Calculated properties

Fe5Si (Cmmm) by DFT (PBEsol) -> near-Fermi-level density of states (DOS, window half-width ≈ 0.4 eV) 0.921 states/eV per atom, near-EF spin polarization 21.92 %, largest on-site spin moment 2.228 Bohr magnetons
Co₂Ni₂Cu (#164), (101̄0) facet, film thickness 8.5 Å by DFT (PBEsol) -> surface energy γ 2.87 J/m²
Mn(dca)2 (MnC₄N₆) (#136), N-site O (next to 1 C), on 1 of 24 sublattice sites by PBE0 (remark: not the ground state; doubtful: the run may have ended in a false, metastable or unconverged electronic or spin state) -> cell spin magnetic moment 21 Bohr magnetons
Co₄PdNi (#38) by PBEsol+DMFT -> maximum dynamically screened moment of a d shell in the paramagnetic state 1.013 Bohr magnetons, highest instantaneous on-site magnetic moment of the d electrons 1.697 Bohr magnetons, mass enhancement m*/m 2.405
ordered ZnSe₀.₇₅Te₀.₂₅ (#38), neutral antisite Zn on the Te sublattice, supercell size: 32 atoms by DFT (LDA) (remark: doubtful: the moment doesn't fit the electron count, so bands are partly filled on this k-mesh) -> cell spin magnetic moment 1.478 Bohr magnetons, largest on-site spin moment 0.431 Bohr magnetons
HfFe₄Ge₆ (#121), Hf-site Ti, on 1 of 4 sublattice sites by hybrid DFT (HSE06) -> calculated width of the largest electronic gap close to EF 0.755 eV, calculated gap between the highest occupied and lowest unoccupied levels 0.755 eV
RuPtAl4 (R-3m) by DFT (r2SCAN) -> unit cell dimension a 4.138 Å, lattice parameter c 20.46 Å, calculated density 6.635 g/cm³, mean nearest-neighbour (NN) spacing 2.517 Å, smallest interatomic separation 2.502 Å
Sc₄SnC₂Se (#187), (112̄0) facet, film thickness 8.5 Å by DFT (r2SCAN) -> CBM depth below vacuum 3.48 eV
ordered CdSiSb₀.₅P₀.₅As (#5) by DFT (r2SCAN) -> formation energy from the elements -0.15 eV per atom
TaWReS₆, S-site Cl (next to 1 Re and 2 W) in a sheet, on 1 of 30 sublattice sites by hybrid DFT (HSE06) (remark: doubtful) -> CBM depth below vacuum 4.25 eV
yttrium triiodide (YI₃) (#148), two-dimensional structure, 1-layer-thick film by r2SCAN+D3(BJ) -> IP 6.85 eV
ZrSnPt3Se10 (P3m1), As substituting for Se (site 7 of 10), 1 in 30 by GFN1-xTB (tight binding) -> near-Fermi-level density of states (DOS, window half-width ≈ 0.4 eV) 0.397 states/eV per atom